Simulation summary

r²SCAN+U predicts that Ag2CuMnO4 (space group P2/m) has a root-mean-square displacement of manganese atoms along a at 298 K of 0.071 Å, a r.m.s. amplitude of vibration of manganese parallel to the b axis at 298 K of 0.061 Å, an rms displacement of Mn along c at 298 K of 0.065 Å, a root-mean-square displacement of oxygen atoms along a at 298 K of 0.091 Å, a r.m.s. amplitude of vibration of oxygen parallel to the b axis at 298 K of 0.077 Å and an rms displacement of O along c at 298 K of 0.079 Å.

r²SCAN predicts that hexagonal Mo₉Se₁₁ (space group P6₃/m) (evaluated at temperature T = 600 K) (remark: metallic, and in good metals electrons carry most of the heat; the lattice part leaves out scattering by electrons, so may be too high) has a κ_L along a in a single 100 nm grain of 0.60 W/m·K, a b-axis lattice thermal conductivity of a single 100 nm grain of 0.60 W/m·K and a lattice thermal conductivity along the c axis within a single 100 nm grain of 1.3 W/m·K.

r²SCAN+rVV10 predicts that tetragonal Ca₄GeSe₅ (space group I4) has a square root of the per-axis mean-square displacement (MSD) of Ca at 0 K of 0.052 Å, a square root of the per-axis mean-square displacement (MSD) of Ge at 0 K of 0.054 Å and a square root of the per-axis mean-square displacement (MSD) of Se at 0 K of 0.044 Å.

r²SCAN+rVV10 predicts that monoclinic TeSe₂ (space group C2) (evaluated at temperature T = 300 K) has a lattice component of thermal conductivity (κ_l) of 2.1 W/m·K, a k_L (no isotope scattering) of 2.1 W/m·K, a phonon thermal conductivity κ_ph in grains of size 100 nm of 1.6 W/m·K, a lattice thermal diffusivity (D_lat) of 1.5 mm²/s, a C_V of 1.39 MJ/(m³ K) and a specific-heat-weighted anharmonic phonon linewidth in percent of frequency of 2.1.

r²SCAN predicts that AgInSnS4 (space group Imma) has a slope of the CB edge energy vs. temperature at T = 300 K in a fixed cell of -0.14 meV/K, a zero-point shift ΔE_CBM excluding lattice expansion of -38 meV and a CBM renormalization at 300 K without thermal expansion of -66 meV.

HSE06 predicts that monoclinic Ba₂Y₂O₅ (space group C2/m) has a high-frequency dielectric constant of 3.69, a refractive index of 1.92, a birefringence magnitude of 0.020, a sub-gap reflectivity R of 0.100 and an electronic polarizability α_e of 17.7 Å³ per formula unit.

r²SCAN+rVV10 and r²SCAN gives orthorhombic Au₃NbTe₂Se₂ (space group Cmm2) a maximum TSM electromechanical coupling k² of 2.4 %, a maximum effective transverse piezoelectric coefficient e_31,f of 0.21 C/m² and a highest piezoelectric harvester figure of merit of 0.5 GPa.

r²SCAN predicts that K7Nb(SO4)6 (space group R-3) has a largest phonon frequency in the Brillouin zone of 1265 cm^-1 and a highest LO phonon frequency at Γ of 1264 cm^-1.

r²SCAN+rVV10 gives cubic Na₆CaI₈ (space group Fm3̄m) a heat capacity per unit mass at constant volume and 298 K of 0.307 kJ/(kg K).

r²SCAN gives tetragonal ordered Mg₀.₅Zn₀.₅S (space group P4̄m2) (evaluated at temperature T = 600 K) a lattice component of thermal conductivity (κ_l) of 7.8 W/m·K, a k_L (no isotope scattering) of 8.0 W/m·K, a phonon thermal conductivity κ_ph in grains of size 100 nm of 4.9 W/m·K, a lattice thermal diffusivity (D_lat) of 4.1 mm²/s, a C_V of 1.90 MJ/(m³ K) and a specific-heat-weighted anharmonic phonon linewidth in percent of frequency of 2.4.

r²SCAN+U predicts that monoclinic Ca₂NbWO₆ (space group P2₁/c) (evaluated at temperature T = 300 K) has a third-order anharmonic force in classically sampled thermal configurations as a percent of the harmonic force of 16, a % of heat-carrying phonon scattering from 4ph processes of 9 and a tunnelling contribution as a percentage of thermal conductivity of 10.

HSE06 + SOC gives mobile electrons in triclinic BaSrLaBiO₆ (space group P1̄) a highest power factor normalised by the relaxation time at 300 K of 7.0 ×10¹⁰ W/(m K² s), a highest power factor normalised by the relaxation time at 600 K of 22 ×10¹⁰ W/(m K² s) and a highest power factor normalised by the relaxation time at 900 K of 38 ×10¹⁰ W/(m K² s).

r²SCAN gives monoclinic GaAl₂As₃ (space group Cc) a heat capacity per unit mass at constant volume and 298 K of 0.385 kJ/(kg K).

r²SCAN+rVV10 and r²SCAN predicts that triclinic BaAg₂SnSe₃S (space group P1) (remark: signs depend on the cell's orientation) has a piezoelectric coefficient d31 of 1.9 pC/N, a piezoelectric coefficient d32 of -2.4 pC/N, a piezoelectric coefficient d33 of 1.8 pC/N, a piezoelectric coefficient d34 of -5.5 pC/N, a piezoelectric coefficient d35 of 0.1 pC/N and a piezoelectric coefficient d36 of -0.8 pC/N.

r²SCAN + SOC predicts that electrons in BaMg5Si3 (space group Cmcm) (remark: The undoped crystal's own electrons and holes change the coefficient by 10 μV/K or more up to 10¹⁹ per cm³ at 300 K, up to 10²⁰ at 600 K and up to 10²⁰ at 900 K, and the second set's often at heavier doping and lower temperature too. Those values, of which some even have their sign reversed, hang on the overlap, and on giving electrons and holes the same relaxation time. r2SCAN can close a real gap. HSE06 gives these bands a gap of 0.07 eV) has a highest power factor normalised by the relaxation time at 300 K of 9.5 ×10¹⁰ W/(m K² s), a highest power factor normalised by the relaxation time at 600 K of 25 ×10¹⁰ W/(m K² s) and a highest power factor normalised by the relaxation time at 900 K of 40 ×10¹⁰ W/(m K² s).

r²SCAN gives K2MgF4 (space group I4/mmm) a highest polar LO phonon frequency of 552 cm^-1.

r²SCAN predicts that hexagonal Ca₃FeN₃ (space group P6₃/m) has a first-neighbor distance r(Fe–N) of 1.76 Å and a first-neighbor distance r(Ca–N) of 2.44 Å.

r²SCAN + SOC gives mobile electrons in tetragonal ordered BaZr₀.₂₅Ti₀.₇₅O₃ (space group I4mm) an absolute Seebeck coefficient S(T = 300 K) at doping level N = 1e+18 cm⁻³ of -520 uV/K, an absolute Seebeck coefficient S(T = 300 K) at doping level N = 1e+19 cm⁻³ of -324 uV/K, an absolute Seebeck coefficient S(T = 300 K) at doping level N = 1e+20 cm⁻³ of -148 uV/K and an absolute Seebeck coefficient S(T = 300 K) at doping level N = 1e+21 cm⁻³ of -50 uV/K.

r²SCAN+rVV10 gives tetragonal BaYSe₂F (space group P4/mmm) an average phonon frequency of the Ba atoms of 61 cm^-1, an average phonon frequency of the Y atoms of 175 cm^-1, an average phonon frequency of the Se atoms of 118 cm^-1 and an average phonon frequency of the F atoms of 233 cm^-1.

r²SCAN predicts that monoclinic VP₄ (vanadium tetraphosphide) (space group C2/c) has a directionally averaged linear thermal expansion coefficient α_L at 1000 K of 9.4 ppm/°C.

HSE06 + SOC predicts that holes in SnTaF7 (space group P21/m) has a highest power factor normalised by the relaxation time at 300 K of 16 ×10¹⁰ W/(m K² s), a highest power factor normalised by the relaxation time at 600 K of 23 ×10¹⁰ W/(m K² s) and a highest power factor normalised by the relaxation time at 900 K of 25 ×10¹⁰ W/(m K² s).

r²SCAN+rVV10 and r²SCAN gives spinel Ho₂CdS₄ an average LO phonon energy of 36 meV.

r²SCAN + SOC predicts that electrons in B20 PtAl (space group P213) (remark: The undoped crystal's own electrons and holes change the coefficient by 10 μV/K or more up to 10²¹ per cm³ at 300 K, up to 10²¹ at 600 K and up to 10²¹ at 900 K, and the second set's often at heavier doping and lower temperature too. Those values, of which some even have their sign reversed, hang on the overlap, and on giving electrons and holes the same relaxation time. HSE06 gives these bands no gap) has an absolute Seebeck coefficient S(T = 900 K) at doping level N = 1e+18 cm⁻³ of 40 uV/K, an absolute Seebeck coefficient S(T = 900 K) at doping level N = 1e+19 cm⁻³ of 40 uV/K, an absolute Seebeck coefficient S(T = 900 K) at doping level N = 1e+20 cm⁻³ of 38 uV/K and an absolute Seebeck coefficient S(T = 900 K) at doping level N = 1e+21 cm⁻³ of 8 uV/K.

r²SCAN+U gives triclinic SrMn₂(P₂O₇)₂ (space group P1̄) (evaluated at temperature T = 600 K) a κ_L along a in a single 100 nm grain of 1.8 W/m·K, a b-axis lattice thermal conductivity of a single 100 nm grain of 1.7 W/m·K and a lattice thermal conductivity along the c axis within a single 100 nm grain of 1.3 W/m·K.